Computed values

| Crystal | Space group | System | Theory | Remark | V/N [Å³ per atom] |
|---|---|---|---|---|---|
| Y2BiSbO6 | R3 | - | r2SCAN meta-GGA | doubtful | 17.4 |
| Ti6NbAl5 | Cmmm | - | r2SCAN meta-GGA | - | 16.3 |
| tetragonal MgCaRb$_{2}$Sb$_{2}$ | P-4m2 | -1% uniaxial strain along [001] | HSE06 hybrid DFT | - | 37.3 |
| monoclinic B$_{2}$SbAs | Cm | +3% uniaxial strain along [100] | DFT (PBEsol) | - | 16.0 |